Calculated properties

[r2SCAN+rVV10] 5-atom tungsten cluster on an unsupported MoS2 monolayer with one out of 16 upper-layer S atoms missing, before reaction with the surface (remark: this method missed its lab check; rests on an intact structure that is metastable against reacting with the surface; the flat form isn't level): energy of the heaped or upright form less the flat-lying form = -2.51 eV
[r2SCAN+rVV10] Ti_2 on the (101) face of α-cristobalite SiO2, single silanol number 4.9 OH/nm², before reaction with the surface (remark: this method missed its lab check; may include a change of the surface itself; an atom lies within the surface; rests on an intact structure that is metastable against reacting with the surface; the flat form isn't level): energy of the heaped or upright form less the flat-lying form = 1.43 eV
[PBEsol] 5-atom Mo cluster on TiN(111), with a full layer of O in the places of the next N, and H on one O in three, before reaction with the surface (remark: the same calculation in r2SCAN+rVV10 missed its lab check; rests on an intact structure that is metastable against reacting with the surface; an idealized termination): energy of the heaped or upright form less the flat-lying form = -1.41 eV
[rev-vdW-DF2] cluster of 3 Pd atoms on the bare (0001) surface of α-Al2O3, before reaction with the surface (remark: the same calculation in r2SCAN+rVV10 missed its lab check; the heaped form may be barely stable, or a saddle; the flat form isn't level): energy of the heaped or upright form less the flat-lying form = 0.28 eV